Simulation summary

r2SCAN + SOC run on ordered Mg0.8Cd0.2S (I-4m2), electron carriers finished: Seebeck coefficient at 900 K (doping 1e+18 per cm³) = -478 μV/K, Seebeck coefficient at 900 K (doping 1e+19 per cm³) = -284 μV/K, Seebeck coefficient at 900 K (doping 1e+20 per cm³) = -112 μV/K
r2SCAN + SOC run on ordered W0.5Mo0.5Se2 (P-6m2), electron carriers (remark: The undoped crystal's own electrons and holes change the coefficient by 10 μV/K or more up to 10¹⁸ per cm³ at 900 K, and the second set's often at heavier doping and lower temperature too. Those values hang on the gap, and on giving electrons and holes the same relaxation time. r2SCAN usually makes a gap too narrow. HSE06 gives these bands a gap of 1.30 eV) finished: Seebeck coefficient at 900 K (doping 1e+18 per cm³) = -537 μV/K, Seebeck coefficient at 900 K (doping 1e+19 per cm³) = -538 μV/K, Seebeck coefficient at 900 K (doping 1e+20 per cm³) = -344 μV/K, Seebeck coefficient at 900 K (doping 1e+21 per cm³) = -158 μV/K